crystal, system, method, remark, result
bare Ir(111), "surface Ir atom (bonded to 9 Ir, and to C and Ru of the adsorbate; level with the adsorbate-free surface's top heavy atom) beside reacted Ru(EtCp)2 (split into C14H17Ru (on Ir) and H (on Ir)), coverage 0.98 per nm²", RPBE ΔSCF on r2SCAN+rVV10 geometries, "its lab check passed, but had no case like this; other products may be lower", "core-level Ir 4f7/2 binding energy (from the Fermi level, calibrated to one measured line) 60.64 eV; core-level Ir 4f7/2 binding-energy shift (relative to the substrate's own line) -0.17 eV"
BOC(CH3)(CHC(CH3)(O)) adsorbed on Mo(321), -, RPBE//rev-vdW-DF2, "the same calculation in rev-vdW-DF2 missed its lab check; some starts fell apart, so it may be short-lived", "formation energy (against BH3(g), H2O(g), CH4(g) and H2(g)) 3.39 eV"